{"formula": "ZrCuSiAs", "sg": "P4/nmm", "case": "+2% (001) biaxial strain", "xc": "r²SCAN", "strain normal to the (001) plane [%]": -1.827}
{"formula": "TiWAl6", "sg": "P4/mmm", "case": "-2.4% (001) biaxial strain", "xc": "GGA-PBE", "strain normal to the (001) plane [%]": 0.983}
{"formula": "CuSnO2", "sg": "P4mm", "case": "-0.5% (001) biaxial strain", "xc": "rev-vdW-DF2", "strain normal to the (001) plane [%]": 0.831}
{"formula": "beta-MnO2", "sg": "P42/mnm", "case": "+1.2% biaxial strain in the (001) plane", "xc": "GGA-PBEsol", "strain normal to the (001) plane [%]": -0.826}
{"formula": "CuAu-ordered Ga2PAs", "sg": "P-4m2", "case": "-0.8% (001) biaxial strain", "xc": "GGA-PBE", "strain normal to the (001) plane [%]": 0.666}
{"formula": "Li5PS4Cl2", "sg": "Amm2", "case": "+0.5% (001) biaxial strain", "xc": "r²SCAN", "strain normal to the (001) plane [%]": -0.371}
{"formula": "SrCaRu2O6", "sg": "I-42m", "case": "+2.4% (001) biaxial strain", "xc": "GGA-PBE", "strain normal to the (001) plane [%]": -4.288}
{"formula": "tetragonal zirconium(IV) oxide", "case": "+3% (001) biaxial strain", "xc": "GGA-PBE", "strain normal to the (001) plane [%]": -1.027}
{"formula": "ThSbTe", "sg": "P4/nmm", "case": "+1% (001) biaxial strain", "xc": "r²SCAN", "strain normal to the (001) plane [%]": -0.809}
{"formula": "TiV4Si3", "sg": "I4/mcm", "case": "-2.4% (001) biaxial strain", "xc": "r²SCAN", "strain normal to the (001) plane [%]": 1.935}
{"formula": "SnPbSi2Ge4", "sg": "I-4", "case": "+2% (001) biaxial strain", "xc": "r²SCAN", "strain normal to the (001) plane [%]": -1.605}
{"formula": "Ti2Pt2GeSi", "sg": "P-4m2", "case": "-0.75% (001) biaxial strain", "xc": "GGA-PBEsol", "strain normal to the (001) plane [%]": 0.931}
{"formula": "Cu2ZnSnS4", "sg": "I-42m", "case": "+0.8% biaxial strain in the (001) plane", "xc": "GGA-PBE", "strain normal to the (001) plane [%]": -0.975}
{"formula": "Sc3InN4", "sg": "I4/mmm", "case": "-1% (001) biaxial strain", "xc": "GGA-PBEsol", "strain normal to the (001) plane [%]": 0.701}
{"formula": "antiperovskite Fe2Ni2N", "sg": "P4/mmm", "case": "-1.2% (001) biaxial strain", "xc": "GGA-PBE", "strain normal to the (001) plane [%]": 0.827}
{"formula": "SnCSi6", "sg": "P-42m", "case": "-0.5% (001) biaxial strain", "xc": "GGA-PBE", "strain normal to the (001) plane [%]": 0.437}